Calculations on Ti diffusion along the coincidence interface of Ru(0001) with Ti-terminated TiN(111) (matched at 16:13 surface cells, rotated by 13.9°, TiN strained by 0.3% and 0.3%) with RPBE (remark: the same calculation in r2SCAN missed its lab check; an idealized interface) yield an energy of substitutional Ti above the most favourable Ti configuration there of 0.00 eV and an energy of the Ti_Ru–V_Ru pair relative to the most stable Ti state there of 1.54 eV. With HSE06 ΔSCF on r2SCAN+rVV10 geometries, we obtain for an N atom (bonded to H and 2 Si, and to Al of the surface; donating an H bond to N) of intact adsorbed SiMe3(NHSiMe3) on bare AlN(10-10) surface (coverage 0.59 per nm²) (remark: not checked against measurements; at best metastable, as a reacted form is lower) a N 1s XPS binding-energy shift relative to N bonded to H and 2 Si in SiMe3(NHSiMe3) vapour of 0.89 eV.